Calculated properties

When ZrPtGe in P4/nmm, No. 129 is calculated with vdW-DF, the DOS within ~0.4 eV of E_F is 0.419 states/eV per atom.
When GeSi5 in Pmma, No. 51 is calculated with DFT (r2SCAN), the harmonic average of the effective mass of holes over crystal directions is 0.202 m0.
We ran DFT-PBE on ZrTi3Si4 in Pm, No. 6 (under +2.25% shear between [001] and [010]) and found that its average nearest-neighbor distance ⟨d_NN⟩ is 2.506 Å, its minimum first-shell coordination distance d_min of Zr is 2.638 Å and its d_max from Zr to its first coordination shell is 2.872 Å.
We ran BLYP on PdNiSn2 in Pmn2_1, No. 31 (remark: doubtful: it includes the strain energy of another functional's geometry) and found that its ΔE_f is -0.1 eV atom⁻¹.
When Ta3Si in P42/n (+1.6% uniaxial strain along [001]) is calculated with DFT (r2SCAN), the a is 10.12 Å, the unit-cell parameter c is 5.275 Å, the ρ is 14.03 g/cc, the average nearest-neighbor distance ⟨d_NN⟩ is 2.580 Å, the minimum first-shell coordination distance d_min of Ta is 2.573 Å and the d_max from Ta to its first coordination shell is 3.253 Å. In the lab, unstrained Ta3Si (PTi3 type, P42/n) shows a density of 14.11 g/cm³. In the lab, unstrained Ta3Si (Ti3P type, P42/n) shows a = 10.19, c = 5.17 Å.
When GaAlNAs in Pmm2, No. 25 (uniaxial [100] strain of -0.75%) is calculated with PET-OMat-S (machine-learned potential), the average volume per atom is 17 Å3/atom.
We ran hybrid DFT (HSE06) on Mg2TiGeO6 in R3, No. 146 and found that its computed E_g (direct) is 4.926 eV.
We ran PET-MAD-S 1.6 (machine-learned potential) on magnesium aluminium oxide in R3m, No. 160 ((0001) biaxial strain, ε = -1.5%) and found that its E_strained − E_unstrained is 6.026 meV per atom and its mean in-plane normal stress in the tension-positive convention is -7.022 GPa.
We ran DFT-PBEsol on iron orthovanadate in Cmmm, No. 65 and found that its DOS within ~0.2 eV of E_F is 0.696 states/eV per atom and its spin polarization near E_F is -67.21 %.
When Ca3CdO4 in Cmmm (-0.5% uniaxial strain along [100]) is calculated with PET-OMAD-S (machine-learned potential), the E_strained − E_unstrained is 0.166 meV per atom and the σ (uniaxial, tension positive) is -0.798 GPa.
When a 2D sheet of Sb2STe2 (-1.2% equibiaxial in-plane strain) is calculated with PBE0@PBE, the computed E_g (direct) is 2.091 eV.
We ran DFT-PBE on Mo3InTe3 in P6_3/m, No. 176 (+2% uniaxial deformation along [11-20], cell otherwise fixed) (remark: without LO-TO splitting) and found that its highest Γ-point phonon frequency is 268 cm-1.
We ran rev-vdW-DF2 on ReO3-type tungstia and found that its computed E_g (direct) is 1.790 eV. As measured, WO3 (P21/c) has a smallest direct gap of 3.5 eV (direct optical gap, photoelectrochemical).
We ran DFT (r2SCAN) on MgGe2ZrO5 in P3m1, No. 156 ((0001) biaxial strain, ε = -0.75%) and found that its average electron effective mass is 0.67 m0.
We ran DFT (r2SCAN) on YNbO4 in Cmmm (at 6 GPa) and found that its d_max from Nb to its first coordination shell is 2.039 Å and its relative volume variation is -3.074 %.
When BaPbFeBiO6 in F-43m, No. 216 (ferromagnetic configuration) is calculated with DFT-PBEsol, the maximum spin magnetic moment on a single atom is 2.462 μB.
We ran DFT-PBEsol on cadmium(II) selenide in F-43m, No. 216 (using the CdS cell parameters) (remark: doubtful) and found that its average ε_∞ is 8.102 and its zero-frequency electronic refractive index (directional average) is 2.846. As measured, unstrained CdSe (P63mc) has an electronic permittivity of 6.4 and a refractive index of 2.64.
When hexagonal-diamond germanium ((0001) biaxial strain, ε = +1.5%) is calculated with Tersoff (force field), the E_strained − E_unstrained is 5.692 meV per atom and the mean in-plane normal stress in the tension-positive convention is 2.615 GPa.
When Cd2SSe in P3m1, No. 156 (+1.5% uniaxial deformation along [0001], cell otherwise fixed) is calculated with DFT-PBE (remark: without LO-TO splitting), the highest Γ-point phonon frequency is 241 cm-1.
When rammelsbergite (NiAs2) in Pnnm (+2.4% biaxial strain in the (001) plane) is calculated with rev-vdW-DF2, the computed energy band gap is 0.0 eV. When unstrained NiAs2 (β, rammelsbergite, marcasite type, Pnnm) is measured, the band gap is 0.05 eV (ceramic, approximate thermal gap from 400-500 K data, sintered sample, resistivity versus temperature).
We ran r2SCAN+rVV10 on Co2AlSb in Pmn2_1, No. 31 and found that its DOS within ~0.2 eV of E_F is 0.684 states/eV per atom.
We ran DFT (r2SCAN) on 51R-carborundum in R3m, No. 160 and found that its ΔE_f is -0.4 eV atom⁻¹. Experimentally, SiC (phase not stated) has a formation enthalpy of -62.76 kJ/mol (298 K).
We ran PBE0@PBE on Mg3CdS4 in P-43m (-4.5% biaxial strain in the (111) plane, other dimensions held) and found that its computed E_g (direct) is 4.709 eV.
When WMo3Te8 in P-6m2, No. 187 is calculated with hybrid DFT (HSE06), the computed energy band gap is 1.1 eV.
We ran PET-OMat-S (machine-learned potential) on Ca3Cu2FeO6 in P4/mmm, No. 123 and found that its lowest zone-centre optic mode frequency (negative when imaginary) is 73.73 cm-1.
We ran PET-OMAD-S (machine-learned potential) on TeMoO6 in P4mm (remark: without LO-TO splitting) and found that its highest Γ-point phonon frequency is 920 cm-1.
When InGaAs2 in P3m1, No. 156 is calculated with DFT (LDA), the average volume per atom is 25 Å3/atom.
We ran WC on cadmium monosulfide in P6_3mc, No. 186 and found that its average electron effective mass is 0.11 m0. In experiments on CdS (wurtzite, P63mc), the electron mass is 0.21 m_e (300 K).
When GaAlSb2 in Ima2, No. 46 is calculated with PET-OMAD-S (machine-learned potential), the longitudinal sound velocity v_l (polycrystalline) is 4.164 km s⁻¹, the transverse elastic wave velocity in the polycrystal is 2.378 km s⁻¹ and the elastic-constant Debye temperature T_D is 256.6 K.
We ran DFT-PBEsol on WMo3 in P4/mmm, No. 123 ((001) biaxial strain, ε = -0.75%) and found that its a is 3.110 Å, its unit-cell parameter c is 6.309 Å, its ρ is 12.83 g/cc, its average nearest-neighbor distance ⟨d_NN⟩ is 2.705 Å, its minimum first-shell coordination distance d_min of W is 2.709 Å and its d_max from W to its first coordination shell is 2.709 Å.
When MgPbZrHfO6 in I-4, No. 82 is calculated with DFT (r2SCAN), the harmonic average of the effective mass of holes over crystal directions is 0.901 m0.
We ran DFT (LDA) on MoReTe4 in P-6m2, No. 187 (remark: doubtful: it includes the strain energy of another functional's geometry) and found that its ΔE_f is 0.1 eV atom⁻¹.